First-principles data

1. hexagonal Y3LiS3TeSe (P-6): HSE06 (remark: doubtful: it includes the strain energy of another functional's geometry) excess enthalpy over a mechanical mixture of P-62m LiY3S3Se2 and P-62m LiY3S3Te2 -2.687 meV/atom